crystal	space group	case	method	remark	relaxation energy in charge state -2, from the equilibrium geometry of charge state -3 [eV]	Huang–Rhys factor in charge state -2, starting from the geometry of charge state -3	effective phonon frequency ħΩ for charge state -2 in the -2/-3 configuration coordinate diagram [meV]	relaxation energy in charge state -3, from the equilibrium geometry of charge state -2 [eV]	Huang–Rhys factor in charge state -3, starting from the geometry of charge state -2	effective phonon frequency ħΩ for charge state -3 in the -2/-3 configuration coordinate diagram [meV]
monoclinic HfO2	P21/c	Re on Hf's site, net spin 1 μB at charge -2 and 0 μB at charge -3, in a metastable form at charge -2	HISS	one charge is never the lowest (negative U); such values missed their lab check	0.98	29	27	0.98	27	30